Simulation summary

1. AlMe2Cl adsorbed on α-cristobalite SiO2(101) with 4.9 Si-CH3 per nm², non-dissociative adsorption, θ = 0.61 nm⁻²: r2SCAN+rVV10 shortest adsorbate–surface Al–O distance 2.08 angstrom, largest change in Al-Cl bond length on adsorption 0.040 angstrom, largest change in Al-C bond length on adsorption 0.023 angstrom
2. Si (elemental silicon), substitutional Ge dopant (Ge_{Si}), chemical potentials referenced to the elemental phases: HSE06 (remark: not checked against measurements) formation energy with the Fermi level at midgap 0.04 eV, most stable charge state with the Fermi level at midgap 0.00 e, E_form at the VBM (q = 0) 0.04 eV
3. cubic IrAl (Pm-3m, #221), unsupported 1.91-nm-thick nanosheet with (110) faces, made, 9-atomic-layer-thick film: r²SCAN (remark: not checked against measurements) E − E_bulk per atom at 0 K 0.173 eV per atom, excess energy per unit nominal surface area at 0 K 1.97 J/m²
4. CH3CH(CH3)N adsorbed on Si-terminated NiSi2(111): r2SCAN+rVV10//rev-vdW-DF2 (remark: the same calculation in rev-vdW-DF2 missed its lab check) E_form (ref. CH4(g), NH3(g), H2(g)) 2.71 eV